Within r²SCAN, InAs (space group F-43m) (in hydrostatic tension) is found to have a triaxial modulus 3B (three times the bulk modulus) of 172 GPa.